Cd2Hg2SSe3 in Amm2 was studied in r²SCAN, where its ΘD (elastic) equals 164.5 K.
Within r²SCAN, Zn2CuTa in Cmmm is found to have a ΘD (elastic) of 340.6 K.
Within SevenNet-0 (machine-learned potential), Cu2Ir4ZrHf5 in C2/m (remark: doubtful: it relaxed to a cell whose proportions differ from the given one's by over 8%) is found to have a ΘD (elastic) of 154.6 K.
Within PET-OMat-S (machine-learned potential), PtCoAl3 in P21/m is found to have a ΘD (elastic) of 408.4 K.
YRh2B2C in Fmmm was studied in r²SCAN, where its ΘD (elastic) equals 400.5 K.
Within r²SCAN, Ag2Al2TeSe3 in Fmm2 is found to have a ΘD (elastic) of 211.0 K.
Within DFT-LDA, Ti2NiPtGe2 in P-4m2 is found to have a ΘD (elastic) of 396.3 K.
Sn2SrTe3 in P-3m1 was studied in GGA-PBEsol, where its ΘD (elastic) equals 211.7 K.
ordered Ta0.25Nb0.75Ru in I4/mmm was studied in MACE-MPA-0 (machine-learned potential), where its ΘD (elastic) equals 309.0 K.
MoW5Ta6 in Immm was studied in GGA-PBEsol, where its ΘD (elastic) equals 286.9 K.
Within GGA-PBEsol, Zn2SnMgO4 in Cm is found to have a ΘD (elastic) of 305.9 K.
Co8BC3 in C2/m was studied in MACE-MPA-0 (machine-learned potential), where its ΘD (elastic) equals 436.0 K.